Simulation summary

## CdSO₄ (cadmium sulfate) [Cmcm]
PBE0 results
theoretical widest gap in the density of states around EF: 5.772 eV
theoretical gap between the highest occupied and lowest unoccupied levels: 5.772 eV

## Sc₆Ru₅Sn [C2/m], W_Sc (9-fold site), substituted fraction x = 1/12
HSE06 results
energy of substitution: 1.5 eV

## NbMo [Fd3̄m], (311)-oriented surface, t_film = 7.7 Å
HSE06 results
work function φ: 3.9 eV

## AgCd₂GaSe₄ [Pm]
PBEsol results
theoretical gap between the highest occupied and lowest unoccupied levels: 0.000 eV